{"formula": "ordered K₂PbPBr₀.₅Cl₀.₅", "sg": "Immm, no. 71", "xc": "PW91", "remark": "doubtful: the cell and its end members may not have kept one structure", "mixing energy relative to K₂PbPCl and K₂PbPBr in the Cmmm structure [meV/atom]": -2.032}